Simulation summary

Sr2CaSnO (space group P4/mmm)
functional: vdW-DF2
remark: doubtful: the cell and its end members may not have kept one structure
formation energy referenced to the Pm-3m phases of Ca3SnO and Sr3SnO: 20.76 meV per atom

SrCa2SnO (space group P4/mmm)
functional: r2SCAN
remark: doubtful: the cell and its end members may not have kept one structure
formation energy referenced to the Pm-3m phases of Ca3SnO and Sr3SnO: 26.74 meV per atom